Computed values

Pt-Cu-Ag compound Pt2Cu3Ag2 (R3m) by SOGGA11 (remark: doubtful: it includes the strain energy of another functional's geometry) → heat of formation -0.03 eV/atom
WNi7 (P-6m2) by PBEsol → heat of formation -0.04 eV/atom